formula, symmetry, system, method, remark, result
beta-silicon nitride, -, "carbon interstitial defect, net spin 1 μB at charge -3 and 0 μB at charge -4, in a metastable form at charge -3", r²SCAN, one charge is never the lowest (negative U); the same atoms are lower as another defect; an unsure charge correction, "mass-weighted atomic displacement between the relaxed -3 and -4 charge states 1.41 amu^½ Å; max. atomic displacement, -3/-4 0.18 angstrom"
wurtzite gallium nitride, P6_3mc, "lithium replacing gallium, net spin 2 μB at charge 0 and 1 μB at charge -1", DD-r2SCAN, -, "mass-weighted atomic displacement between the relaxed 0 and -1 charge states 1.81 amu^½ Å; max. atomic displacement, 0/-1 0.17 angstrom"
monoclinic hafnium oxide, -, "hydrogen–nitrogen complex (H_i–N_i), net spin 0 μB at charge 0 and 1 μB at charge -1", DD-r2SCAN, one charge is never the lowest (negative U), "mass-weighted atomic displacement between the relaxed 0 and -1 charge states 3.98 amu^½ Å; max. atomic displacement, 0/-1 0.45 angstrom"
quartz (silica), P3_221, "selenium replacing oxygen, net spin 1 μB at charge -1 and 0 μB at charge -2, in a metastable form at charge -2", HSE06, one charge is never the lowest (negative U); it has rearranged away from the named sites, "mass-weighted atomic displacement between the relaxed -1 and -2 charge states 17.16 amu^½ Å; max. atomic displacement, -1/-2 1.51 angstrom"
diamond cubic Si, Fd-3m, "interstitial vanadium (V, which isn't a vacancy), net spin 3 μB at charge +2 and 4 μB at charge +1", HSE06, this level is far from its measurements, "mass-weighted atomic displacement between the relaxed +2 and +1 charge states 0.38 amu^½ Å; max. atomic displacement, +2/+1 0.01 angstrom"
hexagonal lanthanum oxide, -, "vacancy on the oxygen sublattice, on the O site with 4 La neighbours at a mean 2.39 Å, net spin 1 μB at charge -1 and 2 μB at charge -2, in a metastable form at charge -1", DD-r2SCAN, one charge is never the lowest (negative U); the spin is unsure, "mass-weighted atomic displacement between the relaxed -1 and -2 charge states 2.83 amu^½ Å; max. atomic displacement, -1/-2 0.19 angstrom"
IGZO, P2/m, "sulfur replacing oxygen, with its cations ordered, on the O site with 1 Ga + 3 In neighbours at a mean 2.15 Å, net spin 1 μB at charge +1 and 0 μB at charge 0, in a metastable form at charge +1", HISS, one charge is never the lowest (negative U), "mass-weighted atomic displacement between the relaxed +1 and 0 charge states 3.02 amu^½ Å; max. atomic displacement, +1/0 0.26 angstrom"
4H-silicon carbide, -, "gold interstitial defect, net spin 1 μB at charge 0 and 0 μB at charge -1, in a metastable form at charge 0", DD-r2SCAN, one charge is never the lowest (negative U), "mass-weighted atomic displacement between the relaxed 0 and -1 charge states 1.61 amu^½ Å; max. atomic displacement, 0/-1 0.13 angstrom"
alpha-alumina, -, "cobalt interstitial defect, net spin 3 μB at charge +2 and 2 μB at charge +1", r²SCAN, -, "mass-weighted atomic displacement between the relaxed +2 and +1 charge states 1.06 amu^½ Å; max. atomic displacement, +2/+1 0.08 angstrom"
wurtzite aluminum nitride, P6_3mc, "carbon replacing nitrogen, net spin 0 μB at charge +5 and 1 μB at charge +4, in a metastable form at charge +4", HISS, it has rearranged away from the named sites; an unsure charge correction, "mass-weighted atomic displacement between the relaxed +5 and +4 charge states 2.45 amu^½ Å; max. atomic displacement, +5/+4 0.30 angstrom"